* amorphous Si3N4 slab bearing 4.3 NH2 and 4.3 NH per square nanometer of surface, etch step (*N)3SiF + HF(g) + HF(g) → (*N)2SiF2 + *NH + HF(g) (HF breaking the Si-N back bond, with a second HF as the proton's relay), fourfold-coordinated Si, initially 1.61 Å from F and 1.74/1.74/1.75 Å from its N neighbors, 1.74 Å bond dissociates, 1.16 nm² simulation cell: r2SCAN+rVV10 (remark: this method missed its lab check on barriers; a barrierless path may exist; a higher saddle may lie on the way; a lower path may exist; a proton is already shared or passed in the adsorbed state; its edge-sharing tetrahedra may be unusually reactive; one patch of a glass that a learned potential made; one site of one small amorphous model; the surface is metastable, as it has a lower form) E(TS) − E(adsorbed reactants) 2.20 eV
* InGaZnO4 in a low-density amorphous state at 5.24 g/cm³, O atom (neighbours Zn at 1.91 Å (which has 3 O), In at 2.06 Å (4 O), In at 2.29 Å (6 O); 1.98 Å from the defect) with the most spin in its sphere at an O vacancy with one H 3.8 Å away (charge 0; as H on metal; the missing O was bonded to 1 In and 2 Zn; the metals nearest to the vacant site are Zn at 1.8 Å, In at 1.9 Å, Zn at 2.1 Å, Zn at 2.5 Å and Zn at 3.2 Å): LAK on r2SCAN geometries (remark: not checked against measurements; a learned potential made the glass; this form is never the stable one in HSE06) ¹⁷O Fermi contact term -74.0 MHz, ¹⁷O HFC tensor principal value of least magnitude -52.0 MHz, ¹⁷O hyperfine principal value (intermediate in magnitude) -53.0 MHz, largest-magnitude principal component of the oxygen-17 hyperfine interaction -118 MHz
* single Pt atom on unsupported pristine trigonal-prismatic (1H) monolayer WSe2 at 6% equibiaxial tensile strain, at its adsorption site: r2SCAN+rVV10 Bader effective charge of Pt, positive for electron loss -0.51 e, Hirshfeld-partitioned spin magnetization on Pt 0.00 μ_B, total spin moment of the cell 0.0 μ_B, minimum Pt–W distance 2.35 angstrom, minimum Pt–Se distance 2.46 angstrom
* adsorbed OH on Mo(110) with preadsorbed I at 5.3 atoms/nm², in-plane cell area 1.12 nm²: rev-vdW-DF2 (remark: the layer rearranges into a higher form than its reference, and a lower one may exist) shortest O–Mo bond length between adsorbate and surface 2.10 angstrom, O-H bond length of the adsorbed species 0.97 angstrom
* Ga3AlP4 (P-43m), B on Al's site, an ordered alloy, in the growth that favours it most, with chemical potentials relative to the elements of -0.26 eV for B and -0.79 eV for Al: r2SCAN with HSE06 band edges (remark: not checked against measurements) defect formation energy at the valence band maximum (q = 0) 1.22 eV, defect formation enthalpy with the Fermi energy at midgap 1.22 eV
* titanium diboride (#191), N bound to the Ti vacancy, N coordinated by 2 B, vacancy formation energy included, N referenced to N2 gas and removed Ti to elemental Ti: PBEsol on rescaled r2SCAN geometries (remark: not checked against measurements) heat of solution without zero-point correction 7.88 eV, solution energy including r2SCAN zero-point energy 7.90 eV
* gas-phase dissociative ionization e⁻ + W(O)Et4 → W(O)Et3 + C2H5⁺ + 2 e⁻: PBE0-D3(BJ)//ωB97X-D3(BJ) (remark: not checked against measurements) thermochemical threshold E_th(0 K) 9.89 eV
* amorphous In-Zn oxide (In:Zn = 1:3), O atom (bonded to 1 In and 3 Zn; 3.16 Å from the defect) at an O vacancy holding one H (charge +1; as H on metal; the missing O was bonded to 2 In and 2 Zn; nearest metals Zn at 1.9 Å, Zn at 2.2 Å, In at 2.4 Å, In at 2.4 Å and Zn at 3.1 Å): LAK on r2SCAN geometries (remark: such values missed their lab check; a learned potential made the glass) ¹⁷O quadrupole coupling constant (C_Q) 2.23 MHz
* ZrO2, tetragonal, S.G. P42/nmc, cation sites 9.38% La and 9.38% V, zero stress, one Zr26La3V3O64 special quasirandom structure (SQS): r2SCAN+rVV10 (remark: the tetragonal cell is distorted, and is tetragonal only on average) Z*(La), mean 4.34 e, Z*(Zr), mean 5.47 e, Z*(V), mean 4.92 e, Z*(O), mean -2.66 e
* Mn substituting for Si at the (101) twin boundary in C54 TiSi2, 1.24 solute atoms per nm², with a the shortest axis and c the longest: PBEsol + Landauer transport (remark: the same calculation in r2SCAN missed its lab check on pure metals' clean boundaries; what a magnetic solute adds depends strongly on the functional; may not be converged) RA_doped − RA_clean 0.203 fΩ m², area-specific resistance 1.17 fΩ m², mean electron reflection probability 43.0 %, areal Landauer conductance 0.3664 ×10¹⁵ S/m²
* HfO2(-111) (monoclinic, fluorinated, 18.3 F/nm²), one impact of a neutral 25 eV Ar atom, at 75° polar incidence onto a 0 K slab, trajectory passing 0.66 Å from F 1.8 Å over the top and 1.29 Å from F 1.0 Å over the top, depths measured from the host's highest atom, positive downward, negative above: r2SCAN molecular dynamics (remark: one trajectory, not a mean) projectile depth after 36.7 fs -3.72 angstrom, projectile depth after 42.7 fs -3.59 angstrom, projectile depth after 60.5 fs -3.21 angstrom, projectile depth after 75 fs -3.02 angstrom, projectile depth after 102.9 fs -3.69 angstrom, projectile depth after 125.6 fs -4.34 angstrom
* gaseous Ru(CO)2(tBu-dad), name: dicarbonyl(1,4-di-tert-butyl-1,4-diazabutadiene)ruthenium: B2GP-PLYP-D3(BJ)//ωB97X-D3(BJ) (remark: not checked against measurements) VDE of the anion 2.26 eV